When Nb solute atom at the Σ3 (112) symmetric tilt grain boundary about [1-10] in fcc Rh (solute at the Rh site with the most free volume, 1 atom per 0.71 nm²) is calculated with r²SCAN (remark: this method missed its lab check), the impurity segregation energy with respect to the substitutional position in bulk Rh (negative = attractive) is 0.08 eV.
When an O atom (bonded to 1 In, 1 Ga and 2 Zn at 1.88 to 2.23 Å) in amorphous In-Ga-Zn oxide (In:Ga:Zn = 2:1:1) (defect-free, quenched sample 8) is calculated with LAK on r2SCAN geometries (remark: such values missed their lab check; a learned potential made the glass), the NQCC C_Q for ¹⁷O is 3.85 MHz.